{"formula": "Au5Y3", "sg": "P-62m", "case": "(10-10) slab, 12.6 Å film", "xc": "PBEsol", "density of states within about 0.2 eV of the Fermi energy [states/eV per atom]": 0.722}
{"formula": "In2Ag2Au3", "sg": "C2/m", "xc": "PBEsol", "density of states within about 0.2 eV of the Fermi energy [states/eV per atom]": 0.273}
{"formula": "La2Pd6Sn", "sg": "P-3m1", "case": "(10-11) surface, 3.9 Å film", "xc": "r²SCAN", "density of states within about 0.2 eV of the Fermi energy [states/eV per atom]": 0.403}
{"formula": "Ti2HfScSb2", "sg": "I4mm", "xc": "r²SCAN", "density of states within about 0.2 eV of the Fermi energy [states/eV per atom]": 0.743}
{"formula": "CuFeO", "sg": "P4/nmm", "case": "(100) slab, 11.3 Å film", "xc": "PBEsol", "remark": "not the ground state", "density of states within about 0.2 eV of the Fermi energy [states/eV per atom]": 0.519, "spin polarization ratio near the Fermi energy [%]": -39.94, "maximum site-projected spin moment [μB]": 3.302}
{"formula": "CdNaK2F6", "sg": "I4/m", "case": "(100) slab, 6.0 Å film", "xc": "HSE06", "remark": "doubtful: the average over energy may be far from the value at the Fermi level itself, and can even change the other way", "density of states within about 0.2 eV of the Fermi energy [states/eV per atom]": 0.854}
{"formula": "ordered Hf0.5Ti0.5Ge2", "sg": "C2/m", "case": "(110) slab, 8.9 Å film", "xc": "r²SCAN", "density of states within about 0.2 eV of the Fermi energy [states/eV per atom]": 0.510}
{"formula": "AgRh2Zr2", "sg": "P4/mbm", "case": "(100) slab, 11.2 Å film", "xc": "r²SCAN+SOC", "remark": "doubtful", "density of states within about 0.2 eV of the Fermi energy [states/eV per atom]": 0.813}
{"formula": "ordered Sr0.5Ca0.5ZnSn", "sg": "P3m1", "xc": "vdW-DF2", "density of states within about 0.2 eV of the Fermi energy [states/eV per atom]": 0.124}
{"formula": "LaFeIrSi2", "sg": "I-4m2", "case": "(100) surface, 6.1 Å film", "xc": "HSE06", "density of states within about 0.2 eV of the Fermi energy [states/eV per atom]": 0.349, "spin polarization ratio near the Fermi energy [%]": 25.62, "maximum site-projected spin moment [μB]": 2.916}
{"formula": "Nb5Te4", "sg": "I4/m", "case": "(110) surface, 14.5 Å film", "xc": "r²SCAN", "density of states within about 0.2 eV of the Fermi energy [states/eV per atom]": 0.510}
{"formula": "Ru2ScP2", "sg": "I4/mmm", "case": "(100) slab, 7.9 Å film", "xc": "r²SCAN+SOC", "density of states within about 0.2 eV of the Fermi energy [states/eV per atom]": 0.491}
{"formula": "TiHf2C2", "sg": "C2/m", "case": "(010) slab, 9.2 Å film", "xc": "PBEsol", "density of states within about 0.2 eV of the Fermi energy [states/eV per atom]": 0.404}
{"formula": "Cr4V5", "sg": "I4/mmm", "xc": "PBEsol", "density of states within about 0.2 eV of the Fermi energy [states/eV per atom]": 0.955}
{"formula": "MoNi2Zn", "sg": "P4/mmm", "case": "(110) surface, 5.6 Å film", "xc": "PBEsol", "remark": "doubtful", "density of states within about 0.2 eV of the Fermi energy [states/eV per atom]": 0.879}
{"formula": "NbV4Pt5", "sg": "P4/mmm", "case": "(110) surface, 7.6 Å film", "xc": "r²SCAN+SOC", "density of states within about 0.2 eV of the Fermi energy [states/eV per atom]": 1.122}
{"formula": "VAu3", "sg": "P4/nmm", "case": "(110) surface, 11.0 Å film", "xc": "HSE06", "density of states within about 0.2 eV of the Fermi energy [states/eV per atom]": 0.368}
{"formula": "Mo3W4Nb2", "sg": "P-3m1", "case": "(10-10) slab, 7.8 Å film", "xc": "HSE06", "density of states within about 0.2 eV of the Fermi energy [states/eV per atom]": 0.512}
{"formula": "Co3IrRu", "case": "slab cut parallel to the (010) plane, about 7 Å thick (on the ordered crystal's own axes), with Ni for the outermost Co", "xc": "PBEsol", "density of states within about 0.2 eV of the Fermi energy [states/eV per atom]": 1.534, "spin polarization ratio near the Fermi energy [%]": -9.66, "maximum site-projected spin moment [μB]": 0.977}
{"formula": "Ga3Zr5", "case": "slab cut parallel to the (101) plane, about 7 Å thick", "xc": "HSE06", "density of states within about 0.2 eV of the Fermi energy [states/eV per atom]": 0.845}
{"formula": "AuBa2Si", "sg": "R3m", "xc": "r²SCAN", "density of states within about 0.2 eV of the Fermi energy [states/eV per atom]": 0.646, "mean Fermi speed [10⁵ m/s]": 3.324}
{"formula": "BiPdHo", "sg": "F-43m", "xc": "r²SCAN", "density of states within about 0.2 eV of the Fermi energy [states/eV per atom]": 2.553, "mean Fermi speed [10⁵ m/s]": 0.817, "spin polarization ratio near the Fermi energy [%]": -88.53, "maximum site-projected spin moment [μB]": 3.569}
{"formula": "BiInAu", "sg": "P3m1", "case": "(11-20) slab, 9.4 Å film", "xc": "r²SCAN", "remark": "doubtful", "density of states within about 0.2 eV of the Fermi energy [states/eV per atom]": 0.370}
{"formula": "VTaB3", "sg": "Cmcm", "case": "(001) slab, 7.6 Å film", "xc": "PBEsol", "density of states within about 0.2 eV of the Fermi energy [states/eV per atom]": 0.301}